DFT results

Task: estimate the r²SCAN+rVV10 result for Hg5Te4Se (R3m).
Answer: crystallographic density Dx 7.88 g/cc, E_hull (compound itself excluded from the hull) 14 meV per atom, energy of cohesion 1.81 eV per atom and total DOS at the Fermi energy 0.01 per eV per atom

Task: estimate the r2SCAN result for Sn2IrO6 (P42/mnm, No. 136) (temperature: 300).
Answer: proportion of heat-carrying phonon scattering due to four-phonon interactions in an r2SCAN BTE calculation at 300 K 3.6 %, κ-weighted median phonon MFP (r2SCAN, BTE, 300 K) 106.2 nm and r2SCAN isotope effect P = (κ_pure − κ_nat)/κ_nat on the lattice thermal conductivity at 300 K 4.3 %